Within r²SCAN, LaZrTi (P4/nmm) is found to have an interband ε2 (3 eV) of 12 and an interband ε2 (5 eV) of 5.5. Within r²SCAN, PdMgSc2 (P4/mmm) is found to have an interband ε2 (0.5 eV) of 92, an interband ε2 (0.75 eV) of 33, an interband ε2 (1 eV) of 21, an interband ε2 (1.25 eV) of 17, an interband ε2 (1.5 eV) of 16 and an interband ε2 (2 eV) of 12.